Simulation summary

rVV10 run on tetragonal FeWO₄Cl in P4/nmm, atomically thin sheet, 2 layers (remark: not the ground state) finished: ionization potential (IP) = 7.64 eV
HSE06 run on monoclinic Ag₂Cu₃In in Cm finished: calculated band-gap energy = 0.00 eV